DFT results

Calculations on the reaction Mg* + 2 Cl* + 2 pyridine(g) → Mg vacancy + MgCl2(py)2(g) (py = pyridine) at a top Mg atom (originally bonded to 5 Cl) on MgCl2(10-14) (1.56 nm² cell) with ωB97M-V//r²SCAN+rVV10 (remark: not checked against measurements) yield a ΔE_overall per atom removed of 0.71 eV. Calculations on a Ga atom (bonded to 4 O; 2.48 Å from the defect) at interstitial H (charge -1; as H on metal; nearest metals Zn at 1.6 Å, Zn at 1.7 Å, Ga at 2.5 Å, Ga at 2.8 Å and In at 3.5 Å) in amorphous InGaZnO4 with DFT-r2SCAN (remark: not checked against measurements; a learned potential made the glass; usually not the lowest form at this charge; includes a lasting rearrangement of the glass; without the cell's charged background, about 0.2 eV higher per unit of positive charge; with the core hole its sign may differ) yield a ΔEB(Ga 1s, initial state) with respect to the pristine-film Ga average of 0.00 eV and an initial-state ΔBE(Ga 1s) vs. the same atom without the defect of -0.02 eV. With r²SCAN+rVV10, we obtain for Si0.5Ge0.5(100)-(2×1) with one H per dimer atom, after taking up 2.4 HF per nm² (1.23 nm² cell) (remark: a rebuilt layer, which a real surface needn't reach; one random arrangement of the alloy) a broken backbonds per supercell of 4. Calculations on gaseous Zr(NMe2)4(OMe2) with PBE0-D3(BJ) yield a dipole moment of 3.17 D, a HOMO level of -5.19 eV, a theoretical HOMO–LUMO gap of 4.84 eV, a ZPE of 1066.9 kJ/mol, a S°(298 K) of 713 J/(mol K) and a harmonic frequency of the mode with the highest IR intensity of 2950 1/cm. Calculations on B_i migration in 4H-silicon carbide (P63mc, hexagonal) (path: the lowest for long-range travel within one plane, charge +3) with DFT-HSE06 (remark: a rival form or path lies close; not checked against measurements) yield a lowest principal value of the migration dipole tensor, P_saddle − ⟨P_ground⟩ with the ground state averaged over its orientations (positive when it dilates the lattice) of -0.7 eV, an intermediate principal component of the activation elastic dipole, saddle point minus orientation-averaged ground state (positive if it expands the crystal) of 6.1 eV and a max. principal value of the migration dipole tensor, transition state minus orientational average of the ground state (> 0 for expansion) of 11.1 eV. Calculations on COOH_ads → CO2_ads + H_ads on silicon-terminated NbSi2(10-12) with harmonic transition-state theory on optB88-vdW//rev-vdW-DF2 (remark: the same calculation in rev-vdW-DF2 missed its lab check on barriers; the surface itself rearranges) yield a log10 kb (s⁻¹ per site, unit coverages) at 300 °C of 3.4. With r²SCAN+rVV10, we obtain for a freestanding (101)-oriented ZrO2 thin film 8 cation layers thick, cut from the ferroelectric orthorhombic Pca2_1 phase (polar axis c, 1×2 cell, with 3 × (OH⁻ added on the positive face and H⁺ added on the negative face) per 74 Å² cell) (remark: not checked against measurements) a percent change in the distance between cation planes 1 and 2 with respect to the bulk (counting from the positively polarized surface) of -4.7 %, a percent change in the distance between cation planes 2 and 3 with respect to the bulk (counting from the positively polarized surface) of -2.9 %, a percent change in the distance between cation planes 3 and 4 with respect to the bulk (counting from the positively polarized surface) of -1.3 %, a percent change in the distance between cation planes 4 and 5 with respect to the bulk (counting from the positively polarized surface) of 0.5 %, a percent change in the distance between cation planes 5 and 6 with respect to the bulk (counting from the positively polarized surface) of -2.3 % and a percent change in the distance between cation planes 6 and 7 with respect to the bulk (counting from the positively polarized surface) of 3.5 %. Calculations on C2H4* dissociation to CH2CH* + H* on CH/Rh(111) with 4.0 CH species/nm² (1.01 nm² cell) with RPBE//rev-vdW-DF2 (remark: any barrier to entering the layer is left out) yield a transition-state energy relative to the gas-phase reactant of 0.22 eV. Calculations on the initial uptake of (cyclopentadienyl)tris(dimethylamido)hafnium after the inhibitor butanal (100 Pa; a layer with a one-molecule gap in each cell wherever it stays) on bare Ru(0001) versus amorphous SiO2 with 4.1 OH per nm² (precursor at 10 Pa) with transition-state theory on optB88-vdW//r²SCAN+rVV10 (no better than guessing on published processes) (remark: r2SCAN+rVV10 missed its lab check on sticking probabilities; first steps on ideal surfaces, not a film's selectivity; one patch of a glass that a learned potential made; the slab has a lower form; this approach missed its lab check on selectivity; uptake on Ru(0001) may be too high) yield a log10 of the Ru(0001)/SiO2 uptake rate ratio at 150 °C of -3.6, a log10 of the Ru(0001)/SiO2 uptake rate ratio at 250 °C of -5.0 and a log10 of the Ru(0001)/SiO2 uptake rate ratio at 350 °C of -5.9. Calculations on a Ga atom (bonded to 4 O; 3.89 Å from the defect) at an O vacancy (charge +2; the missing O was bonded to 2 Ga and 1 Zn; nearest metals Ga at 1.9 Å, Ga at 2.0 Å, Zn at 2.2 Å, Zn at 3.1 Å and Ga at 3.2 Å) in amorphous Ga-Zn oxide (Ga:Zn = 1:1) with DFT-r2SCAN (remark: not checked against measurements; a learned potential made the glass; without the cell's charged background, about 0.2 eV higher per unit of positive charge; with the core hole its sign may differ) yield a ΔEB(Ga 1s, initial state) with respect to the pristine-film Ga average of 0.47 eV and an initial-state ΔBE(Ga 1s) vs. the same atom without the defect of 0.40 eV. With rev-vdW-DF2, we obtain for an adlayer of TiCp on N/Ti-terminated TiN(100) (1.34 nm² cell) (remark: at best metastable in rev-vdW-DF2) an electron work function at a surface coverage of 3.0 nm⁻² of 3.36 eV, an electron work function at a surface coverage of 4.5 nm⁻² of 3.48 eV and an average QTAIM (Bader) charge per adsorbate at 4.5 nm⁻² of 0.22 e. With r²SCAN+rVV10, we obtain for the 180-degree domain wall lying in the (100) plane of tetragonal PbTi0.583Zr0.417O3 (one random arrangement of 180 sites) a lav(Pb), domain interior of 2.722 Å, a lav(Ti), domain interior of 1.966 Å, a lav(Zr), domain interior of 2.102 Å, an average bond length of Pb at the domain wall of 2.811 Å, an average bond length of Ti at the domain wall of 1.992 Å and an average bond length of Zr at the domain wall of 2.103 Å. Calculations on the etch step (*O)3Si(OH) + HF(g) → (*O)2SiF(OH) + *OH (HF breaking the Si-O back bond) on a-SiO2 with 2.1 OSiMe3/nm² and 2.1 OH/nm² (at the Si that starts bonded to O at 1.60, O at 1.61, O at 1.62 and O at 1.65 Å, whose 1.60 Å bond breaks, 1.45 nm² cell) with r²SCAN+rVV10 (remark: one patch of a glass that a learned potential made; one site of one small amorphous model) yield a Hirshfeld charge of the reacting O in the TS of -0.20 e, a Hirshfeld charge of the reacting F in the TS of -0.19 e, a Hirshfeld charge of the reacting H in the TS of 0.13 e and an outward dipole moment of the cell with the products adsorbed, relative to the unreacted surface of 0.06 e Å. Calculations on SiC adsorbed on the Al/Rh-terminated RhAl(110) surface with rev-vdW-DF2 (remark: this method missed its lab check) yield a formation energy relative to CH4(g), SiH4(g) and H2(g) of 2.03 eV. With DFT-r2SCAN, we obtain for an ordered alloy with Fe on 1 of 8 Ga sites in GaN (P63mc) (wurtzite structure, neutral Ga7FeN8 cell of symmetry P3m1, in tension along [0001], other stresses relaxed) a strain perpendicular to both the pulling direction and [2-1-10] at 1% axial extension of -0.2 %, a strain perpendicular to both the pulling direction and [2-1-10] at 2.5% axial extension of -0.5 %, a strain perpendicular to both the pulling direction and [2-1-10] at 5% axial extension of -0.9 %, a strain perpendicular to both the pulling direction and [2-1-10] at 7.5% axial extension of -1.2 %, a strain perpendicular to both the pulling direction and [2-1-10] at 10% axial extension of -1.5 % and a strain perpendicular to both the pulling direction and [2-1-10] at 12.5% axial extension of -1.6 %. Calculations on the point defect La_Hf in HZO (Pc, monoclinic) (polar orthorhombic phase, Hf and Zr in alternate (001) planes, charge -1, atom: Hf with 7 O at 1.98 to 2.28 Å, 3.8 Å from the defect) with DFT-r2SCAN yield a ground-state q_Bader(Hf) of 2.63 e and a change in Hf Bader charge relative to the perfect crystal of -0.03 e. Calculations on interstitial W in zinc-blende ZnSe (F-43m) with DD-RSH-CAM (remark: a lower state may be missing; a further charge may be stable; this method missed its lab check) yield a most positive stable charge of 3 e and a q_min (lowest stable charge state) of 0.00 e. Calculations on CHCHCHCCH(ads) → CHCHCH(ads) + CHC(ads) on RuAl(100) with Al termination with harmonic transition-state theory on optB88-vdW//rev-vdW-DF2 (remark: the same calculation in rev-vdW-DF2 missed its lab check on barriers) yield a base-10 logarithm of the forward reaction rate constant in s⁻¹ at 200 °C of -0.9, a base-10 logarithm of the forward reaction rate constant in s⁻¹ at 300 °C of 1.7, a base-10 logarithm of the forward reaction rate constant in s⁻¹ at 400 °C of 3.5 and a log10 kb (s⁻¹ per site, unit coverages) at 300 °C of 4.8. With r²SCAN+rVV10//rev-vdW-DF2, we obtain for the dissociation of adsorbed SiH2F2 into adsorbed SiHF2 and H on Ir(211) (remark: the same calculation in rev-vdW-DF2 missed its lab check; it probably has a faster way to split; the saddle is mainly another motion than the bond's breaking) an ETS − EIS, with the adsorbed reactant as initial state of 0.06 eV and a transition-state energy relative to the gas-phase reactant of -0.39 eV. With ωB97M-V/C-PCM//B3LYP-D4, we obtain for the aqueous cleavage of the Si-N bond of Si(NH2)2(OH)-NHSiH3 (a cluster model of silicon nitride) by water (helped by HF) (3 further explicit waters, etchant at 1 mol/L, associative path) (remark: this method missed its lab check) a ΔG of the reactant complex vs. separated reactants (25 °C) of 9.4 kJ/mol, a first transition-state free energy referenced to the reactants at infinite separation (silicon–oxygen bond formation, 25 °C) of 22.7 kJ/mol, a Gibbs energy change from the separated reactants to the first intermediate (adduct) at 25 °C of 9.1 kJ/mol, a Gibbs energy ΔG of the 2nd intermediate (addition complex) relative to the infinitely separated reactants at 25 °C of -1.0 kJ/mol, a Gibbs free energy of TS3 (2 H transfers) relative to the separated reactants at 25 °C of 29.4 kJ/mol and a G(INT3, adduct) − G(separated reactants) at 25 °C of -20.5 kJ/mol. With DFT-PBEsol, we obtain for zinc-blende Al0.67Sc0.33N doped with 18.8% Ca on the cation sublattice and compensated by 6.25% vacancies on the N sublattice (stress-free, one quasi-random Al23Sc16Ca9N45 cell) (remark: not checked against measurements) a unit-cell dimension a of 4.678 Å. With DFT-PBEsol, we obtain for La-substituted wurtzite AlN (16.7% cation-site substitution) ((0001) film at -2% biaxial strain, one quasi-random Al40La8N48 cell, lowest unconstrained path found for polarization reversal in 48 formula units) (remark: not checked against measurements) an energy barrier for polarization reversal of 44.7 meV per formula unit. With ωB97M-V//ωB97X-D3(BJ), we obtain for gaseous CH2ICH2 (remark: not checked against measurements) a first adiabatic ionization energy (cation relaxes to a rearranged structure) of 7.31 eV. With PBE0-D3(BJ)/SMD//B3LYP-D4 with no outer waters, we obtain for the reaction [Fe(H2O)6]²⁺ + C6H5N3 ⇌ [Fe(C6H5N3)(H2O)5]²⁺ + H2O in aqueous solution (ligand, in any protonation state: benzotriazole) (remark: the same calculation in ωB97M-V/SMD missed its lab check; the method's mean absolute error on like measurements is 8.8 log units) a log10 K_assoc at T = 25 °C of 0.6.